Computed values

compound  system  theory  remark  minimum segregation energy over all sites, relative to the most stable bulk Mo site (negative if bound) [eV]
Ni at the Σ19 (116)[1-10] symmetric tilt grain boundary in bcc Mo  1.63 solute atoms per nm²  RPBE  the same calculation in r2SCAN missed its lab check  -1.51